Crystal, System, Method, Remark, log₁₀ of the uptake-rate ratio of NiSi(010) to SiO2 at 250 °C, log₁₀ of the uptake-rate ratio of NiSi(010) to SiO2 at 400 °C
"bare NiSi(010), in the setting Pnma, whose b is the shortest axis versus amorphous SiO2 with 4.1 OH per nm²", "initial uptake of MoCl5 after the inhibitor aniline (100 Pa; a full layer wherever it stays), 10 Pa precursor partial pressure", transition-state theory on r2SCAN+rVV10 (no better than guessing on published processes), "this method missed its lab check on sticking probabilities; first steps on ideal surfaces, not a film's selectivity; one patch of a glass that a learned potential made; the slab has a lower form; this approach missed its lab check on selectivity; uptake on NiSi(010) is rough; uptake on SiO2 may be too low", 1.0, 1.8